At the rev-vdW-DF2//r2SCAN+rVV10 level, bis(1-dimethylamino-2-propoxo)copper adsorbed on OH-terminated amorphous SiO<sub>2</sub> (4.1 OH nm⁻²) (cell footprint 1.45 nm²) (remark: not checked against measurements; one patch of a glass that a learned potential made; the slab has a lower form) shows a ΔE<sub>ads</sub> for the molecularly adsorbed state (negative = stable) of -1.91 eV.
According to ωB97M-V//r2SCAN+rVV10, tetrakis(dimethylamido)hafnium adsorbed on a full inhibitor layer of phenylphosphonic acid (bound by PhPO3H2 + OH* → PC6H5O3* + H* + H2O; 3.3 per nm²) on OH-terminated amorphous HfO<sub>2</sub> (6.7 OH nm⁻²) (cell footprint 1.19 nm²) (remark: not checked against measurements; one patch of a glass that a learned potential made) has a ΔE<sub>ads</sub> for the molecularly adsorbed state (negative = stable) of -1.18 eV.
At the optB88-vdW//r2SCAN+rVV10 level, bis(cyclopentadienyl)nickel adsorbed on a full inhibitor layer of butanethiol (bound by BuSH → C4H9S* + ½ H2; 5.6 per nm²), less one molecule per cell, on bare TiN(100) surface (cell footprint 1.78 nm²) (remark: not checked against measurements; the reference layer relaxed to a lower form) shows a ΔE<sub>ads</sub> for the molecularly adsorbed state (negative = stable) of -0.65 eV.
According to optB88-vdW//r2SCAN+rVV10, Si(NCO)4 adsorbed on a full inhibitor layer of aniline (bound by aniline → C6H6N* + ½ H2; 2.6 per nm²), less one molecule per cell, on bare Mo(110) slab (cell footprint 1.54 nm²) (remark: not checked against measurements) has a ΔE<sub>ads</sub> for the molecularly adsorbed state (negative = stable) of -2.71 eV.
According to optB88-vdW//r2SCAN+rVV10, Mo(CO)6 adsorbed on a full inhibitor layer of 1-octanethiol (bound by OctSH → C8H17S* + ½ H2; 6.1 per nm²) on bare W(110) slab (cell footprint 1.48 nm²) (remark: not checked against measurements) has a ΔE<sub>ads</sub> for the molecularly adsorbed state (negative = stable) of -0.41 eV.
At the HSE06-D3(BJ)//r2SCAN+rVV10 level, bis(ethylcyclopentadienyl)ruthenium adsorbed on Si<sub>0.5</sub>Ge<sub>0.5</sub>(100)-(2×1):H (1 H per dimer atom) (cell footprint 1.22 nm²) (remark: not checked against measurements; one random arrangement of the alloy) shows a ΔE<sub>ads</sub> for the molecularly adsorbed state (negative = stable) of -0.81 eV.
According to optB88-vdW//r2SCAN+rVV10, bis(acetylacetonato)dicarbonylruthenium adsorbed on a full inhibitor layer of aniline (bound by aniline → C6H6N* + ½ H2; 5.4 per nm²), less one molecule per cell, on bare Cu(111) slab (cell footprint 1.48 nm²) (remark: not checked against measurements) has a ΔE<sub>ads</sub> for the molecularly adsorbed state (negative = stable) of -0.78 eV.
According to RPBE//r2SCAN+rVV10, tris(acetylacetonato)iridium adsorbed on bare Ru(0001) (1.57 nm² cell) (remark: not checked against measurements; crowded by its periodic images; the adsorbed molecule has a nearly broken bond) has a ΔE<sub>ads</sub> for the molecularly adsorbed state (negative = stable) of 1.22 eV.
At the r2SCAN+rVV10 level, Mo(CO)6 adsorbed on bare Ta(110) slab (cell footprint 1.23 nm²) (remark: a bond of the adsorbed molecule is much longer than in the gas) shows a ΔE<sub>ads</sub> for the molecularly adsorbed state (negative = stable) of -8.77 eV.
At the r2SCAN+rVV10 level, H2 adsorbed on a full inhibitor layer of bis(dimethylamino)dimethylsilane (bound by SiMe2(NMe2)2 + H* → SiC4H12N* + C2H7N; 2.8 per nm²) on wurtzite-type CoO(0001) surface with a bridging OH coverage of 5.7 nm⁻² (model of the native oxide of Co) (cell footprint 1.40 nm²) (remark: this method missed its lab check on layers' densities and losses) shows a ΔE<sub>ads</sub> for the molecularly adsorbed state (negative = stable) of -0.05 eV.
According to ωB97M-V//r2SCAN+rVV10, HfCl4 adsorbed on a full inhibitor layer of phenol (bound by phenol → C6H5O* + H*; 1.7 per nm²), less one molecule per cell, on amorphous Si<sub>3</sub>N<sub>4</sub> with 4.3×10¹⁴ cm⁻² NH<sub>2</sub> and 4.3×10¹⁴ cm⁻² NH (cell footprint 1.16 nm²) (remark: not checked against measurements; one patch of a glass that a learned potential made; the slab has a lower form) has a ΔE<sub>ads</sub> for the molecularly adsorbed state (negative = stable) of -2.14 eV.
According to r2SCAN+rVV10, tricarbonyl(trimethylenemethane)ruthenium adsorbed on a full inhibitor layer of butanethiol (bound by BuSH + OH* → C4H9S* + H2O; 4.1 per nm²) on amorphous MoO<sub>3</sub> with 4.1 OH/nm² (model of the native oxide on Mo) (cell footprint 1.46 nm²) (remark: not checked against measurements; one patch of a glass that a learned potential made) has a ΔE<sub>ads</sub> for the molecularly adsorbed state (negative = stable) of -0.75 eV.
According to optB88-vdW//r2SCAN+rVV10, H2 adsorbed on amorphous WO3 with 4.1 OH per nm² (a model of tungsten's native oxide), carrying the product of MoO2(acac)2 → MoO2(acac)* + acac* (cell footprint 1.46 nm²) (remark: not checked against measurements; one patch of a glass that a learned potential made; the precursor's own reaction is doubtful) has a ΔE<sub>ads</sub> for the molecularly adsorbed state (negative = stable) of -0.11 eV.